Calculated properties

crystal & case & functional & remark & Arrhenius activation energy of desorption of the gaseous product (250 °C) [eV] & log10 of the rate constant of desorption of the gaseous product in s⁻¹ (250 °C) \\
\hline
amorphous SiO$_2$ surface with an OH density of 4.1 nm⁻² & reaction [C4H10O3P]* + Ru(chd)(CO)3 → [C4H10O3P]Ru(chd)(CO)2* + CO (Ru(chd)(CO)3 = tricarbonyl(1,3-cyclohexadiene)ruthenium) at a full inhibitor layer of butylphosphonic acid (bound by BuPO3H2 + OH* → PC4H10O3* + H2O; 3.4 per nm²), less one molecule per cell,, 1.45 nm² cell, gas at 10 Pa & transition-state theory on rev-vdW-DF2//r2SCAN+rVV10 & not checked against measurements; one patch of a glass that a learned potential made; the slab has a lower form; with estimated vibrations & 0.16 & 11.9 \\